Simulation summary

Formula; Space group; Case; Method; Remark; Result
pentatitanium trisilicide (Ti₅Si₃); P6₃/mcm; Nᵢ migration, fastest direction: [001]; r2SCAN+rVV10 + harmonic transition-state theory on rescaled r2SCAN geometries and vibrations; not checked against measurements; "log₁₀ D (D in m²/s) at 100 °C -49.9; log₁₀ D (D in m²/s) at 400 °C -30.5; log₁₀ D (D in m²/s) at 800 °C -21.4; effective activation energy of diffusivity, −k_B d(ln D)/d(1/T), at 400 °C 3.23 eV; log₁₀ of the diffusivity prefactor in m²/s at 400 °C -6.3"
CoSi2; Fm-3m; O migration by the interstitial mechanism; r2SCAN + harmonic transition-state theory; "not checked against measurements; one saddle of the network is mostly a move of host atoms, with an assumed prefactor; one hop wasn't confirmed by a DFT saddle, so a barrier may be higher"; "log₁₀ D (D in m²/s) at 100 °C -23.0; log₁₀ D (D in m²/s) at 400 °C -15.9; log₁₀ D (D in m²/s) at 800 °C -12.6; effective activation energy of diffusivity, −k_B d(ln D)/d(1/T), at 400 °C 1.18 eV; log₁₀ of the diffusivity prefactor in m²/s at 400 °C -7.1"
additional C atom in a-Ru₈₀P₂₀; -; mean of per-cell values, not corrected for tunneling; r2SCAN + harmonic transition-state theory; "not checked against measurements; for H in metallic glasses such barriers are mostly above the measured ones; a learned potential made the glass; may be off by several orders of magnitude"; "log10 diffusivity (m²/s, 25 °C) -30.1; log10 diffusivity (m²/s, 100 °C) -25.4; log10 diffusivity (m²/s, 400 °C) -17.0"
Ta₄N₅; I4/m; Bᵢ migration, fastest direction: [001]; r2SCAN + harmonic transition-state theory; "not checked against measurements; the barrier for three-dimensional diffusion is at rougher settings; one hop wasn't confirmed by a DFT saddle, so a barrier may be higher; a lower path may have been missed; most of the impurity would be trapped at vacancies, so a measured diffusivity would be lower"; "log₁₀ D (D in m²/s) at 100 °C -35.6; log₁₀ D (D in m²/s) at 400 °C -22.4; log₁₀ D (D in m²/s) at 800 °C -16.3; effective activation energy of diffusivity, −k_B d(ln D)/d(1/T), at 400 °C 2.18 eV; log₁₀ of the diffusivity prefactor in m²/s at 400 °C -6.1"